Simulation summary

Compound	Symmetry	Case	Theory	Remark	Result
alpha-Al2O3	R-3c	N replacing O adjacent to Hf replacing Al, charge state +1, total spin 1/2, approximate point group C1	DD-PBE0 on HSE06 geometries	-	total net spin on aluminum atoms 0.01 electrons; total net spin on hafnium atoms 0.01 electrons; total net spin on nitrogen atoms 0.83 electrons; total net spin on oxygen atoms 0.14 electrons
c-[C(CH(CH3)2)CHCHC(CH3)(O)CHCH]* + O* → c-[C(C(CH3)2)CHCHC(CH3)(O)CHCH]* + OH* on Ru(10-11)	-	-	r2SCAN+rVV10//rev-vdW-DF2	not checked against measurements	energy change of the surface reaction, each species adsorbed on its own 0.01 eV
HF attack on a Ge(OH)3-OSiH3 cluster representing oxidized SiGe with Ge–O bond rupture in aqueous medium	-	2 extra explicit H2O, [etchant] = 1 M, associative pathway	LC-ωPBE-D3(BJ)/SMD//B3LYP-D4	this method missed its lab check; in ωB97M-V/SMD it lies below a neighboring minimum, so is no barrier from that side	G(TS2) − G(separated reactants) for H transfer at 25 °C 27.0 kJ mol⁻¹
oxidation of the Ge–Si bond in the SiGe cluster model Ge(OH)3-SiH3 by HO2⁻ in water	-	1 M etchant, +3 explicit H2O, multi-step oxidation	r2SCAN-D4/SMD//B3LYP-D4	this method missed its lab check	Gibbs energy of the third transition state relative to the separated reactants (Ge-O forming and O-O breaking, 25 °C) -20.9 kJ mol⁻¹
rutile TiO2	P42/mnm	Co on Ti's site, charge 0, spin 1/2, about C1 symmetry	DD-PBE0 on HSE06 geometries	a lower, rearranged state exists	total net spin on cobalt atoms 0.88 electrons; total net spin on oxygen atoms 0.14 electrons; total net spin on titanium atoms -0.02 electrons
gas-phase abstraction Rh(MeCp)(chd) + O → Rh(cyclo[C(CH2)CHCHCHCH])(chd) + OH	-	chd: 1,3-cyclohexadiene	PW6B95-D3(BJ)//ωB97X-D3(BJ)	the same calculation in ωB97M-V missed its lab check on transition metals' reaction enthalpies	298 K reaction enthalpy -52.9 kJ mol⁻¹
Br-substituted ZnO (P63mc, O-site dopant fraction 1.39%, dopant density 5.9×10²⁰ cm⁻³)	-	neutral dopants arranged periodically, fixed undoped r2SCAN cell, without spin-orbit interaction	r²SCAN	not checked against measurements	ε_F − ε_c 0.867 eV
reaction AlH(CH3)2* → AlH(CH3)* + CH3* on Al/Ni-terminated NiAl(110) precovered with 3.0 Me-amd per nm²	-	1.64 nm² cell, Me-amd: N,N'-dimethylacetamidinate	RPBE//rev-vdW-DF2	the barrier may be too high, as the path starts above the reactants' lowest state; the layer rearranges into a higher form than its reference, and a lower one may exist	reverse E_a relative to isolated adsorbed products 1.08 eV; energy of the activated complex relative to the reactant in the gas phase 1.87 eV
adsorbate-free Cu(111)	-	reaction Ti(NMe2)3* → Ti(NMe2)2* + NMe2* (further dissociation; following Ti(NMe2)4 → Ti(NMe2)3* + NMe2*; the grafted Ti is bonded to three Cu of the surface), A = 0.88 nm² per surface cell	r2SCAN+rVV10	-	zero-point vibrational energy (ZPVE) correction to the reaction energy -0.01 eV
polar Pca2₁ HfO2 containing Y on 6.25% of cation sites together with compensating O-site vacancies on 1.56% of O sites	-	film orientation (111), biaxial strain +2%, one Hf30Y2O63 SQS, switching path: uniform, via Pbcm, oxygen through the cation planes	GGA-PBEsol	not checked against measurements	ferroelectric switching barrier 174.3 meV per formula unit; energy of the switched state referenced to the as-built state, dopants staying on the same sites -2.9 meV per formula unit; P_sp (half the switching charge along c) 70.2 μC cm⁻²
SiO2(101) (α-cristobalite, 4.9 NH2/nm²)	-	band of the Si-N stretch of NH bonded to Hf and Si (mixed with the motion of the slab's own bonds; one mode per cell) at the reacting site after the step N-H* + HfCl4 → N-HfCl3* + HCl, in-plane cell area of 1.6 nm²	rev-vdW-DF2	not checked against measurements; one of several forms of this termination; the product may have lower forms	IR intensity per cell with the field normal to the surface 190 km/mol
wurtzite GaN	-	interstitial F atom adjacent to Fe replacing Ga, charge -1, spin 5/2, about Cs symmetry, nucleus: N with 3 Ga at 1.94 to 1.95 Å and 1 Fe at 1.98 Å, 1.98 Å from the atom with the most spin	PBEsol on HSE06 geometries	-	isotropic ¹⁴N hfcc 3.51 MHz; axial part b of the ¹⁴N hyperfine interaction (A∥ = a_iso + 2b) 0.60 MHz; ¹⁴N nuclear quadrupole coupling constant -1.13 MHz; ∫(ρ↑ − ρ↓) dV over the atom's Voronoi cell 0.153 electrons
Au on Si's site near the interface of SiO2 on Si(001)	-	3.6 Å into the Si from interface 1	HISS	one site in one model; shallow levels aren't counted	thermodynamically stable charge state with the Fermi level at the Si valence band maximum 1 e; equilibrium charge state at E_F = E_C in Si -1 e
amorphous In-Zn oxide (In:Zn = 1:1)	-	O atom (bonded to 1 In and 3 Zn; 3.05 Å from the defect) at interstitial H (charge -1; as H on metal; nearest metals Zn at 1.6 Å, In at 1.9 Å, Zn at 2.2 Å, In at 3.2 Å and In at 3.2 Å)	LAK on r2SCAN geometries	such values missed their lab check; a learned potential made the glass; usually not the lowest form at this charge; the sign means little, as η is near 1	oxygen-17 quadrupolar coupling C_Q -0.73 MHz
a bilayer of SnSSe (Se-Sn-S from the bottom) on ZrSe2 in AbC BaC stacking	-	sites lettered from the bottom, anions in capitals, strained to a common lattice	optB86b-vdW	not checked against measurements	E_VBM − E_vac (top side) -6.066 eV; CBM vs. vacuum (top surface) -5.768 eV
Pd4 cluster adsorbed on clean TiC(100)	-	lowest in energy among the heaped or upright isomers	r2SCAN+rVV10	-	closest Pd···Pd contact within the cluster 2.58 Å; d_min(C_surf) 1.97 Å; net Bader charge of the cluster -0.73 e; net spin magnetization of the cluster by Hirshfeld partitioning 0.0 μB; adhesion energy relative to the free cluster frozen in its supported geometry (positive = bound) 7.65 eV
Mo_i in amorphous MgAl2O4	-	in charge state +3, mean value across supercells	r²SCAN	a learned potential made the glass	q_Bader(Mo) at the starting point of migration 1.90 e; total spin moment at the initial state (IS) of the hop 3 μB; NN distance of Mo (initial state, IS, of the migration path) 2.04 Å; host strain energy at the start of the migration path 7.61 eV
polar orthorhombic (Pca21) HfO2 with Al on 3.12% of the cation sites, Y on 3.12% of the cation sites and compensating vacancies on 1.56% of the O sites	-	stress-free, one quasi-random Hf30AlYO63 cell, single domain, axis 1 the long one and 3 along the polarization as counted from fluorite	GGA-PBEsol	not checked against measurements	stiffness tensor element c44 82 GPa; stiffness tensor element c55 77 GPa; stiffness tensor element c66 117 GPa
amorphous Ga-Zn oxide (Ga:Zn = 5:1)	-	O atom (neighbours Ga at 1.83 Å (which has 4 O), Ga at 1.91 Å (4 O), Zn at 2.00 Å (5 O); 2.59 Å from the defect) at an O vacancy (charge 0; the missing O was bonded to 3 Ga; nearest metals Ga at 1.5 Å, Ga at 1.8 Å, Ga at 2.4 Å, Zn at 3.2 Å and Ga at 3.5 Å)	LAK on r2SCAN geometries	such values missed their lab check; a learned potential made the glass	oxygen-17 quadrupolar coupling C_Q 5.69 MHz; asymmetry parameter η of the electric field gradient tensor 0.68
H-terminated 4H-SiC(000-1) (one H per surface C)	-	O atom (in HO2; bonded to H and O) of reacted O2 (turned into HO2 (with H from the slab, on C)), coverage 1.02 × 10¹⁴ cm⁻²	r2SCAN on r2SCAN+rVV10 geometries	other products may be lower; less sure, as electrons probably drifted into a level that the hole pulls down	final-state partial charge on O from Bader analysis, including the charge of the core hole -0.52 e; change in adsorbate Bader electron population from the ground state to the core-hole state (overestimates electron transfer) 0.58
the reaction SiH(CH3)3* → SiH(CH3)2* + CH3* on Mo(110) precovered with 5.3 I per nm²	-	1.12 nm² cell	harmonic transition-state theory on rev-vdW-DF2	this method missed its lab check on clean surfaces' barriers; the barrier may be too high, as the path starts above the reactants' lowest state; the layer rearranges into a higher form than its reference, and a lower one may exist; only an estimate, as no saddle converged; may be too fast, as any rise to the separated fragments isn't counted	log10 k_fwd (s⁻¹) at 200 °C -1.7; log10 k_fwd (s⁻¹) at 300 °C 0.3; log10 k_fwd (s⁻¹) at 400 °C 1.6; decadic logarithm of the reactive sticking coefficient at 300 °C in the absence of blocking by the layer -13.0
a-Y2Si2O7	-	one Kr atom, at one cell's bottleneck, in a ring of 2 Y, 3 Si and 5 O atoms, centred 1.69 Å from the nearest atom of the undisturbed glass, closest contact Kr to O 2.53 Å	transition-state theory on r2SCAN+rVV10	not checked against measurements; a learned potential made the glass; bonds of the glass change; uncertain by an order of magnitude or more; a real film may be far more permeable	log10 of that cell's dilute-gas permeability in mol/(m s Pa) at 25 °C -79.0; log10 of that cell's dilute-gas permeability in mol/(m s Pa) at 200 °C -55.2; log10 of that cell's dilute-gas permeability in mol/(m s Pa) at 400 °C -43.1; log10 of that cell's dilute-gas permeability in mol/(m s Pa) at 900 °C -30.9
gaseous TaCl4(NiPr2)	-	name: tetrachloro(diisopropylamido)tantalum	B2GP-PLYP-D3(BJ)//ωB97X-D3(BJ)	not checked against measurements	vertical ionisation energy (VIE) 9.20 eV; vertical electron affinity (VEA) 1.49 eV; adiabatic electron affinity (AEA) 1.76 eV; anion VDE 1.96 eV
wurtzite ZnO	P63mc	S replacing O adjacent to N replacing O, ground-state configuration in each charge state	HSE	not checked against measurements	change in defect formation energy at -1.5% volumetric strain under hydrostatic deformation, charge state +1, Fermi level at the VBM 208 meV; change in defect formation energy at +1.5% volumetric strain under hydrostatic deformation, charge state +1, Fermi level at the VBM -213 meV; E_form(ε_biax = -2%) − E_form(ε_biax = 0), (001) plane, q = +1, E_F = E_V 123 meV; E_form(ε_biax = +2%) − E_form(ε_biax = 0), (001) plane, q = +1, E_F = E_V -210 meV; ΔE_form (-1% strain, uniaxial stress ∥ [100], q = +1, E_F at VBM, most stable orientation) -51 meV; ΔE_form (+1% strain, uniaxial stress ∥ [100], q = +1, E_F at VBM, most stable orientation) -75 meV